Calculated properties

reaction Al(acac)* → Al* + acac* on Al-terminated θ-CuAl2(001), acac: acetylacetonate by harmonic transition-state theory on optB88-vdW//rev-vdW-DF2 (remark: the same calculation in rev-vdW-DF2 missed its lab check on barriers; the surface itself rearranges; DFT didn't follow the whole path) → log10 of the forward rate constant in s⁻¹ at 200 °C 6.2, log10 of the forward rate constant in s⁻¹ at 300 °C 7.4, log10 of the forward rate constant in s⁻¹ at 400 °C 8.3, log₁₀(k_−1/s⁻¹), reverse step, per site with θ = 1 for each reacting adsorbate, T = 300 °C 4.3
CO2 dissociation to CO + O on Ru(0001) with 9.8 preadsorbed CO per nm², 1.02 nm² surface supercell by harmonic transition-state theory on r2SCAN+rVV10//rev-vdW-DF2 (remark: the same calculation in rev-vdW-DF2 missed its lab check on clean surfaces' barriers; the barrier may be too high, as the path starts above the reactants' lowest state) → log10 of the forward rate constant in s⁻¹ at 200 °C 3.5, log10 of the forward rate constant in s⁻¹ at 300 °C 4.9, log10 of the forward rate constant in s⁻¹ at 400 °C 5.9, log₁₀(k_−1/s⁻¹), reverse step, per site with θ = 1 for each reacting adsorbate, T = 300 °C 0.4